DFT results

formula	symmetry	system	theory	remark	result
Gd,Sc-codoped polar orthorhombic (Pca2_1) ZrO2 with Gd on 3.12% and Sc on 3.12% of the cation sites and compensating vacancies on 1.56% of the O sites	-	fully relaxed, single Zr30GdScO63 SQS	r2SCAN+rVV10	-	mass density 5.996 g/cm^3; effective frequency of the polar phonons 302 1/cm
rutile-type TiO2	-	coherent (101) epitaxy on IrO2, no misfit relaxation, film symmetry P21/c	r2SCAN+rVV10	not checked against measurements	calculated Eg 2.26 eV
a-Al2O3 with an OH site density of 7.2 sites/nm²	-	MoO2Cl2 adsorbed on a full inhibitor layer of hexafluoroacetylacetone (enol) (bound by Hhfac + OH* → C5HO2F6* + H2O; 2.7 per nm²), less one molecule per cell,, in-plane cell area 1.11 nm²	r2SCAN+rVV10	one patch of a glass that a learned potential made; the slab has a lower form	shortest O–Al distance between the molecule and the surface (O in the molecule, Al in the surface) 2.09 Å; height of the precursor Mo atom above the topmost heavy atom of the undisturbed layer -2.2 Å; net charge of the adsorbed molecule by Bader charge analysis 0.02 e
amorphous In-Ga-Zn-O (In:Ga:Zn = 5:1:6)	-	Zn atom (bonded to 4 O; 2.48 Å from the defect) at interstitial H (charge +1; as a hydroxyl; nearest metals Zn at 2.4 Å, Zn at 2.5 Å, In at 2.5 Å, Zn at 2.5 Å and Ga at 2.6 Å)	HSE06 on r2SCAN geometries	such values missed their lab check; a learned potential made the glass	QCC C_Q for Zn-67 25.9 MHz
a-InGaZnO4 obtained at a quenching rate of 270 K ps⁻¹	-	O atom (bonded to 3 In and 1 Ga at 1.91 to 2.27 Å), melt-quench model no. 6, without defects	r2SCAN meta-GGA	such values missed their lab check; a learned potential made the glass; the sign means little, as η is near 1	electric quadrupole coupling constant C_Q of the O-17 nucleus -2.69 MHz; asymmetry parameter η of the electric field gradient tensor 0.90
Hf2Si	I4/mcm	Hf on Si's site paired with one Si vacancy	GGA-PBEsol	the same calculation in r2SCAN missed its lab check on diffusion in compounds	effective E_f of the defect in stoichiometric material at 300 °C 5.24 eV
amorphous In-Ga-Zn oxide (In:Ga:Zn = 1:4:1)	-	In atom (neighbours O at 2.03, 2.09, 2.13, 2.19 and 2.30 Å; nearest metal Ga at 2.83 Å; 2.17 Å from the defect) at an O vacancy (charge +2; the missing O was bonded to 1 In and 2 Ga; nearest metals In at 2.2 Å, Ga at 2.7 Å, Ga at 2.8 Å, In at 3.3 Å and Ga at 3.5 Å)	HSE06 ΔSCF on r2SCAN geometries	not checked against measurements; a learned potential made the glass; without the cell's charged background, about 0.2 eV higher per unit of positive charge	indium 3d core-level binding energy minus its mean value in the film without defects 0.47 eV
beta-Si3N4	P63/m	P on Si's site, charge +1, atom: N with 1 P at 1.65 Å and 2 Si at 1.78 Å, 1.7 Å from the defect	HSE06 ΔSCF on r2SCAN geometries	such values missed their lab check	nitrogen 1s core-electron binding energy minus its value at the same site in the defect-free lattice 1.44 eV; ΔEB(N 1s) relative to the perfect-crystal N site average 1.14 eV
a-Ga-Zn-O (cation ratio Ga:Zn = 1:2)	-	Zn atom (neighbours O at 1.89, 1.95 and 1.97 Å; nearest metal Ga at 2.55 Å; 5.38 Å from the defect) at an O vacancy holding one H (charge 0; as H on metal; the missing O was bonded to 2 Ga and 1 Zn; nearest metals Zn at 1.6 Å, Ga at 1.8 Å, Zn at 3.0 Å, Ga at 3.0 Å and Zn at 3.4 Å)	LAK on r2SCAN geometries	a learned potential made the glass; this form is never the stable one in HSE06	atomic s spin population ρs in the PAW sphere 0.046 electrons; α minus β p-electron population in the atom's PAW sphere 0.067 electrons; d contribution to the atomic spin moment inside the PAW sphere 0.013 electrons
RhSi	Pnma	free-standing 1.06 nm diameter [010] nanowire, 20 atoms per repeat, as Rh10Si10	PBEsol on rescaled r2SCAN geometries	this method missed its lab check on elements' work functions; partly reconstructed from the ideal cut	electron work function 4.55 eV
β-Ga2O3 (space group C2/m) doped with 1.6×10²¹ cm⁻³ Zr (4.17% substitution on the Ga sublattice)	-	dopants: neutral and periodic, site neighbors: 6 O, lattice: undoped r2SCAN, site symmetry: m, SOC: off	r2SCAN meta-GGA	the same calculation in HSE06 missed its lab check	calculated dopant-induced band-gap change ΔEg between host-derived band edges 0.132 eV
bare W(110)	-	surface W atom (bonded to 10 W, and to Mo of the adsorbate; level with the adsorbate-free surface's top heavy atom; one of 2 alike) beside the adsorbed product of the step MoCl3* → MoCl2* + Cl* (earlier: MoCl5 dissociates at its bond to Cl, then the fragment gives Cl to the face), coverage 0.88 per nm²	r2SCAN on r2SCAN+rVV10 geometries	one Cl had left the Mo atom beforehand, which the equation doesn't show; the product may have lower forms	Bader effective charge of tungsten in the ground state 0.00 e; Bader atomic charge q(W) in the core-hole final state, hole charge counted -0.62 e; range (max − min) of W 4f7/2 shifts over like atoms in the initial-state approximation 0.23 eV
Cl-terminated Si(100)-(2×1) (one Cl per dimer atom)	-	surface Si atom (bonded to 3 Si, and to F of the adsorbate; 2.0 Å below the adsorbate-free surface's top heavy atom) beside reacted HfF4 (turned into ClF4Hf (with Cl from the slab, on Si)), adsorbed at an areal density of 0.85/nm²	r2SCAN ΔSCF on r2SCAN+rVV10 geometries	its lab check passed, but had no case like this; other products may be lower	Si 2p3/2 XPS peak position on a binding-energy scale zeroed at the adsorbate-free surface's vacuum level and calibrated with one measured line 106.21 eV; Si 2p3/2 CLS relative to the substrate component 1.29 eV; initial-state contribution to the substrate-referenced silicon 2p3/2 binding-energy shift 0.94 eV; final-state (screening) contribution to the Si 2p3/2 binding energy shift from the substrate line 0.35 eV
bare NiAl(110) slab	-	reaction MoCl5 → MoCl4* + Cl*, supercell area 0.92 nm², p_gas = 10 Pa	transition-state theory on optB88-vdW//r2SCAN+rVV10	r2SCAN+rVV10 missed its lab check on sticking probabilities; a higher saddle may lie on the way; an upper limit; no saddle was found	log10 of the fraction of impinging molecules that react at 250 °C 0.0
Au_6 cluster on the clean distorted cubic TaN(100) surface	-	lowest-energy non-flat-lying structure	GGA-PBEsol	the thin slab's layers came apart, and that gain counts as binding; a soft, vacancy-free slab, unlike the real crystal	d_min(Au-Au) in the cluster 2.76 Å; shortest distance to a surface Ta atom 2.60 Å; Σq_Bader over the cluster atoms -2.34 e; Σm_Hirshfeld over the cluster atoms (spin only) 0.0 Bohr magnetons; cluster–substrate binding energy excluding the relaxation of the detached cluster (positive = bound) 9.04 eV
ligand exchange [Cu(H2O)4]⁺ + CH4N2S → [Cu(CH4N2S)(H2O)3]⁺ + H2O in water	-	ligand, in any protonation state: thiourea	r2SCAN-D4/SMD//B3LYP-D4 with no outer waters	the same calculation in ωB97M-V/SMD missed its lab check; the method's mean absolute error on like measurements is 8.8 log units	log10 of the association constant at 25 °C 10.8